compound  space group  case  theory  remark  result
TlTeO3F  P21/m  -  r²SCAN  -  hole mass (harmonic mean over directions) 1.287 m_e; highest zone-centre vibration of the computed cell 789.8 cm⁻¹
Al2GaScN4  P4mm  under 2 GPa  GGA-PBEsol  -  lowest optical phonon at the zone centre (negative if imaginary) 152.1 cm⁻¹; mean lattice thermal conductivity at 300 K 9.094 W/(m K); lattice thermal conductivity across the c axis at 300 K 10.21 W/(m K); lattice thermal conductivity along the c axis at 300 K 6.870 W/(m K); mean lattice thermal conductivity at 300 K with a single isotope of each element 9.109 W/(m K)
Ga3InTe2S2  P3m1  +2.25% shear deformation between [1-100] and [11-20]  PET-MAD-S 1.6+D3(BJ) (machine-learned potential)  without LO-TO splitting  top optical phonon 311 cm-1
ZrHfSi2As2  P4mm  cell parameters taken from HfZrGe2As2  GGA-PBEsol  -  phonon-limited resistivity at 300 K 22 μΩ cm